Simulation summary

formula; space group; method; remark; result
Nb2NiSeS4(010) slab; Cmcm; the study of adsorption in BEEF-vdW (on RPBE's structures); -; spread of the adsorption energy of H over BEEF-vdW's ensemble 0.12 eV
Sm3NiAlO7; P63; HSE06; 4f levels left out; calculated least direct gap 4.97 eV